Simulation summary

r2SCAN+rVV10 run on bare Ta(110), surface Ta atom (bonded to H and 10 Ta; level with the adsorbate-free surface's top heavy atom; one of 2 alike) beside the adsorbed product of the step SiH4 → SiH3* + H*, coverage 0.81 per nm² (remark: the product may have lower forms) finished: bond length Ta-H = 1.98 Å, shortest bond length Ta-Ta = 2.76 Å, longest bond length Ta-Ta = 3.32 Å